First-principles data

Q: What does LC-ωPBE give for orthorhombic calcium lead titanium oxide CaPbTi2O6 (#38)?
A: The calculated band gap is 8.70 eV.